Simulation summary

transition-state theory on r²SCAN+rVV10 predicts that isopropoxodimethylaluminium adsorbed on methylated amorphous SiO2 (a model of SiOCH), with 2.8 Si-CH3 and 1.4 OH per nm² (1.45 nm² cell) (remark: not checked against measurements; one patch of a glass that a learned potential made; the slab may have a lower form) has an activation energy for molecular desorption from the Arrhenius equation at 250 °C of 1.31 eV, a log10 of the attempt frequency for molecular desorption in s⁻¹ at 250 °C of 22.0, a decadic logarithm of the molecular desorption rate constant in s⁻¹ at 150 °C of 6.4, a decadic logarithm of the molecular desorption rate constant in s⁻¹ at 250 °C of 9.4, a decadic logarithm of the molecular desorption rate constant in s⁻¹ at 350 °C of 11.4 and a decadic logarithm of the molecular desorption rate constant in s⁻¹ at 450 °C of 12.9.

transition-state theory on r²SCAN+rVV10 (no better than guessing on published processes) predicts that the initial uptake of HfCl4 after the inhibitor (dimethylamino)trimethylsilane (100 Pa; a layer with a one-molecule gap in each cell wherever it stays) on bare Cu(100) surface relative to amorphous SiO2 with 4.1 OH nm⁻² (10 Pa precursor partial pressure) (remark: this method missed its lab check on sticking probabilities; first steps on ideal surfaces, not a film's selectivity; one patch of a glass that a learned potential made; the slab has a lower form; this approach missed its lab check on selectivity; uptake on Cu(100) is rough; uptake on SiO2 may be too high) has a decadic logarithm of the uptake rate ratio r(Cu(100))/r(SiO2) at 150 °C of 1.5 and a decadic logarithm of the uptake rate ratio r(Cu(100))/r(SiO2) at 250 °C of 2.0.

HSE06 (relaxed in HSE06) gives amorphous indium zinc oxide (2:1 In:Zn) with one O replaced by N (at the oxygen position bound to indium at 2.11, 2.14 and 2.16 Å and to zinc at 2.39 Å before defect formation) (remark: a learned potential made the glass; not checked against measurements, and a related check on crystals missed; one site in one model) a ΔE for filling V_O with ½N2 (q = 0 → -1, EF = E_CBM, negative if favorable) of 1.53 eV and a ΔE for filling V_O with ½N2 (q = +2 → -1, EF = E_CBM, negative if favorable) of 3.37 eV.

optB88-vdW//r²SCAN+rVV10 predicts that trimethylaluminium adsorbed on a full inhibitor layer of aniline (bound by aniline → C6H6N* + ½ H2; 1.9 per nm²) on Ru (0001), bare (cell footprint 1.57 nm²) (remark: not checked against measurements) has an E_ads of the molecule (negative = bound) of -1.47 eV.

r²SCAN + T-matrix and Boltzmann transport predicts that a substitutional Cr impurity at the In site (CrIn) in c-In2O3 (C2-symmetric In site, charge +1, 2 unpaired electrons, no free-carrier scattering, 1e20 defects/cm³) (remark: this method missed its lab check on dopants that give free carriers; the defect's scattering is probably a little low; leaves out scattering by the defect's spin or reorientation) has a phonon thermal conductivity at 200 K of 20.9 W m-1 K-1, a phonon thermal conductivity at 400 K of 9.21 W m-1 K-1 and a phonon thermal conductivity at 600 K of 6.16 W m-1 K-1.

harmonic transition-state theory on RPBE//rev-vdW-DF2 gives the reaction Ti(N(CH3)2)CpN* → TiCpN* + N(CH3)2* on N/Ti-terminated TiN(100) a log10 of the forward rate constant in s⁻¹ at 200 °C of -3.1, a log10 of the forward rate constant in s⁻¹ at 300 °C of -0.2, a log10 of the forward rate constant in s⁻¹ at 400 °C of 1.8 and a log10 of the reverse rate constant in s⁻¹ at 300 °C, per site at unit coverages of 5.3.

DFT (r2SCAN) gives Ru at the Σ5 (310)[001] symmetric tilt grain boundary in fcc Rh (most stable site, one solute atom per 0.91 nm²) a shortest Ru-Rh distance from the solute of 2.61 Å, a Bader charge of solute Ru of 0.27 e and a site volume of the Ru solute from Voronoi tessellation of 13.5 Å³.

PBEsol + Landauer transport gives the F-doped Σ3 (111)[1-10] coherent twin grain boundary of fcc Cu (on Cu sites, solute coverage 1.51 atoms/nm²) (remark: the same calculation in r2SCAN missed its lab check on pure metals' clean boundaries; the solute hardly binds there; the solute's site lies off the boundary plane; may not be converged) a solute-induced increase in specific grain boundary resistance of 0.153 fΩ m², a RA of 0.179 fΩ m², a R̄ of 16.7 % and a specific Landauer conductance (per unit area) of 0.9286 ×10¹⁵ S/m².

scalar-relativistic MP2 predicts that a free pair of neutral sulfur and iron atoms (lowest-lying state found, central collision (b = 0), energy in the centre-of-mass frame) (remark: not checked against measurements) has a distance of closest approach at 1 eV of 1.553 Å, a distance of closest approach at 3 eV of 1.481 Å, a distance of closest approach at 100 eV of 0.880 Å, a distance of closest approach at 300 eV of 0.686 Å, a distance of closest approach at 1000 eV of 0.4676 Å and a distance of closest approach at 3000 eV of 0.3116 Å.

DD-r²SCAN predicts that the complex formed by Sn on a lattice site and Pt on a lattice site (SnSi–PtSi) in c-Si (spin state with total moment 0 μB for defect charge +2 and 1 μB for defect charge +1) (remark: such values missed their lab check) has a Franck–Condon relaxation energy in charge state +2 after a vertical transition from charge state +1 of 0.11 eV, a dimensionless Huang–Rhys coupling constant S for the defect relaxing in charge state +2 from its charge +1 geometry of 8.3, a 1D effective phonon energy ħΩ, charge +2, +2/+1 CCD of 14 meV, a Franck–Condon relaxation energy in charge state +1 after a vertical transition from charge state +2 of 0.13 eV, a dimensionless Huang–Rhys coupling constant S for the defect relaxing in charge state +1 from its charge +2 geometry of 9.4 and a 1D effective phonon energy ħΩ, charge +1, +2/+1 CCD of 14 meV.

HSE06 on r²SCAN+rVV10 geometries gives wz-AlN with a cation-site Y concentration of 16.7% ((0001) film, 0% biaxial strain, Al40Y8N48 SQS cell, homogeneous polarization switching via the h-BN-like structure) a computed E_gap (at the transition state) of 3.3 eV.

detailed balance with unit sticking on optB88-vdW//rev-vdW-DF2 gives Al(acac)Cl2 adsorbed on Al/Ni-terminated NiAl(110) (acac: acetylacetonate) (remark: the same calculation in rev-vdW-DF2 missed its lab check on binding energies) a lg(k_des/s⁻¹) at T = 200 °C of 6.4, a lg(k_des/s⁻¹) at T = 300 °C of 8.4 and a lg(k_des/s⁻¹) at T = 400 °C of 9.7.